{"formula": "gaseous SiHClBr", "case": "name: bromochlorosilyl radical", "xc": "binary-encounter-Bethe (BEB) theory on G0W0 levels//ωB97X-D3(BJ)", "remark": "not checked against measurements", "electron energy at the peak of the ionization cross section [eV]": 62}
{"formula": "gaseous Si2H6", "case": "name: disilane", "xc": "binary-encounter-Bethe (BEB) theory on G0W0 levels//ωB97X-D3(BJ)", "remark": "not checked against measurements", "electron energy at the peak of the ionization cross section [eV]": 58}
{"formula": "gaseous SiCl2(OiPr)", "case": "name: dichloro(isopropoxo)silicon", "xc": "binary-encounter-Bethe (BEB) theory on G0W0 levels//ωB97X-D3(BJ)", "remark": "not checked against measurements", "electron energy at the peak of the ionization cross section [eV]": 73}
{"formula": "gaseous SeH(vinyl)", "case": "name: hydrido(vinyl)selenium", "xc": "binary-encounter-Bethe (BEB) theory on G0W0 levels//ωB97X-D3(BJ)", "remark": "not checked against measurements", "electron energy at the peak of the ionization cross section [eV]": 64}
{"formula": "gaseous AlBr3(PMe3)", "case": "name: tribromo(trimethylphosphine)aluminium", "xc": "binary-encounter-Bethe (BEB) theory on G0W0 levels//ωB97X-D3(BJ)", "remark": "not checked against measurements", "electron energy at the peak of the ionization cross section [eV]": 62}
{"formula": "gaseous As(SiH3)3", "case": "name: tris(silyl)arsine", "xc": "binary-encounter-Bethe (BEB) theory on G0W0 levels//ωB97X-D3(BJ)", "remark": "not checked against measurements", "electron energy at the peak of the ionization cross section [eV]": 56}
{"formula": "gaseous GeCl3(SMe)", "case": "name: trichloro(methanethiolato)germane", "xc": "binary-encounter-Bethe (BEB) theory on G0W0 levels//ωB97X-D3(BJ)", "remark": "not checked against measurements", "electron energy at the peak of the ionization cross section [eV]": 67}
{"formula": "gaseous GeFI3", "case": "name: fluorotriiodogermane", "xc": "binary-encounter-Bethe (BEB) theory on G0W0 levels//ωB97X-D3(BJ)", "remark": "not checked against measurements", "electron energy at the peak of the ionization cross section [eV]": 59}
{"formula": "gaseous HCOCl", "case": "name: formyl chloride", "xc": "binary-encounter-Bethe (BEB) theory on G0W0 levels//ωB97X-D3(BJ)", "remark": "not checked against measurements", "electron energy at the peak of the ionization cross section [eV]": 81}
{"formula": "gaseous AlMe(AsH3)", "case": "name: (arsine)(methyl)aluminium", "xc": "binary-encounter-Bethe (BEB) theory on G0W0 levels//ωB97X-D3(BJ)", "remark": "not checked against measurements", "electron energy at the peak of the ionization cross section [eV]": 55}
{"formula": "gaseous SiMe2(NHMe)", "case": "name: dimethyl(methylamido)silicon", "xc": "binary-encounter-Bethe (BEB) theory on G0W0 levels//ωB97X-D3(BJ)", "remark": "not checked against measurements", "electron energy at the peak of the ionization cross section [eV]": 68}
{"formula": "gaseous AlMe3(CO)", "case": "name: carbonyltrimethylaluminium", "xc": "binary-encounter-Bethe (BEB) theory on G0W0 levels//ωB97X-D3(BJ)", "remark": "not checked against measurements", "electron energy at the peak of the ionization cross section [eV]": 70}
{"formula": "gaseous CdI", "case": "name: cadmium monoiodide", "xc": "binary-encounter-Bethe (BEB) theory on G0W0 levels//ωB97X-D3(BJ)", "remark": "not checked against measurements", "electron energy at the peak of the ionization cross section [eV]": 56}
{"formula": "gaseous SeCl(OtBu)", "case": "name: (tert-butoxo)chloroselenium", "xc": "binary-encounter-Bethe (BEB) theory on Hartree-Fock orbitals with an ωB97M-V threshold", "remark": "not checked against measurements", "electron energy at the peak of the ionization cross section [eV]": 75}
{"formula": "gaseous Ge(CF3)", "case": "name: (trifluoromethyl)germanium", "xc": "binary-encounter-Bethe (BEB) theory on G0W0 levels//ωB97X-D3(BJ)", "remark": "not checked against measurements", "electron energy at the peak of the ionization cross section [eV]": 90}
{"formula": "gaseous P(SiH3)2", "case": "name: bis(silyl)phosphorus", "xc": "binary-encounter-Bethe (BEB) theory on G0W0 levels//ωB97X-D3(BJ)", "remark": "not checked against measurements", "electron energy at the peak of the ionization cross section [eV]": 56}
{"formula": "gaseous SbH(tBu)2", "case": "name: bis(tert-butyl)hydridoantimony", "xc": "binary-encounter-Bethe (BEB) theory on Hartree-Fock orbitals with an ωB97M-V threshold", "remark": "not checked against measurements", "electron energy at the peak of the ionization cross section [eV]": 70}
{"formula": "gaseous InCl2(NC4H8)", "case": "name: dichloro(pyrrolidino)indium", "xc": "binary-encounter-Bethe (BEB) theory on G0W0 levels//ωB97X-D3(BJ)", "remark": "not checked against measurements", "electron energy at the peak of the ionization cross section [eV]": 74}
{"formula": "gaseous BH3(thf)", "case": "name: trihydrido(tetrahydrofuran)boron", "xc": "binary-encounter-Bethe (BEB) theory on G0W0 levels//ωB97X-D3(BJ)", "remark": "not checked against measurements", "electron energy at the peak of the ionization cross section [eV]": 75}
{"formula": "gaseous InH2(AsH3)", "case": "name: (arsine)dihydridoindium", "xc": "binary-encounter-Bethe (BEB) theory on G0W0 levels//ωB97X-D3(BJ)", "remark": "not checked against measurements", "electron energy at the peak of the ionization cross section [eV]": 60}
{"formula": "gaseous Zn(allyl)2", "case": "name: bis(allyl)zinc", "xc": "binary-encounter-Bethe (BEB) theory on G0W0 levels//ωB97X-D3(BJ)", "remark": "not checked against measurements", "electron energy at the peak of the ionization cross section [eV]": 74}
{"formula": "gaseous BCl(OiPr)", "case": "name: chloro(isopropoxo)boron", "xc": "binary-encounter-Bethe (BEB) theory on G0W0 levels//ωB97X-D3(BJ)", "remark": "not checked against measurements", "electron energy at the peak of the ionization cross section [eV]": 76}
{"formula": "gaseous (CH2SiH3)2", "case": "name: 1,4-disilabutane", "xc": "binary-encounter-Bethe (BEB) theory on G0W0 levels//ωB97X-D3(BJ)", "remark": "not checked against measurements", "electron energy at the peak of the ionization cross section [eV]": 64}
{"formula": "gaseous SnFCl", "case": "name: chlorofluorotin", "xc": "binary-encounter-Bethe (BEB) theory on G0W0 levels//ωB97X-D3(BJ)", "remark": "not checked against measurements", "electron energy at the peak of the ionization cross section [eV]": 72}
{"formula": "gaseous InF2(NH2)", "case": "name: amidodifluoroindium", "xc": "binary-encounter-Bethe (BEB) theory on G0W0 levels//ωB97X-D3(BJ)", "remark": "not checked against measurements", "electron energy at the peak of the ionization cross section [eV]": 102}
{"formula": "gaseous C2H5Br", "case": "name: bromoethane", "xc": "binary-encounter-Bethe (BEB) theory on G0W0 levels//ωB97X-D3(BJ)", "remark": "not checked against measurements", "electron energy at the peak of the ionization cross section [eV]": 67}
{"formula": "gaseous SbCl2(OiPr)", "case": "name: dichloro(isopropoxo)antimony", "xc": "binary-encounter-Bethe (BEB) theory on Hartree-Fock orbitals with an ωB97M-V threshold", "remark": "not checked against measurements", "electron energy at the peak of the ionization cross section [eV]": 74}
{"formula": "gaseous Si(OMe)", "case": "name: methoxosilicon", "xc": "binary-encounter-Bethe (BEB) theory on G0W0 levels//ωB97X-D3(BJ)", "remark": "not checked against measurements", "electron energy at the peak of the ionization cross section [eV]": 68}
{"formula": "gaseous GeHF", "case": "name: fluorogermylene", "xc": "binary-encounter-Bethe (BEB) theory on G0W0 levels//ωB97X-D3(BJ)", "remark": "not checked against measurements", "electron energy at the peak of the ionization cross section [eV]": 75}
{"formula": "gaseous TeO2Br", "case": "name: bromodioxotellurium", "xc": "binary-encounter-Bethe (BEB) theory on G0W0 levels//ωB97X-D3(BJ)", "remark": "not checked against measurements", "electron energy at the peak of the ionization cross section [eV]": 76}
{"formula": "gaseous SiEt(NMe2)3", "case": "name: tris(dimethylamino)(ethyl)silane", "xc": "binary-encounter-Bethe (BEB) theory on G0W0 levels//ωB97X-D3(BJ)", "remark": "not checked against measurements", "electron energy at the peak of the ionization cross section [eV]": 72}
{"formula": "gaseous InMe2Cl", "case": "name: chlorodimethylindium", "xc": "binary-encounter-Bethe (BEB) theory on G0W0 levels//ωB97X-D3(BJ)", "remark": "not checked against measurements", "electron energy at the peak of the ionization cross section [eV]": 71}